* Mo2S3Te [Pm]: optB88-vdW calculated VBM–CBM gap 0.7 eV